DFT results

HSE gives the (110) surface plane of orthorhombic Ti3Sn (15.0 Å thick film) a calculated band-gap energy of 0.00 eV. HSE predicts that the (001) surface plane of In3Se2S2 (No. 12) (19.9 Å thick film) has a calculated band-gap energy of 0.00 eV.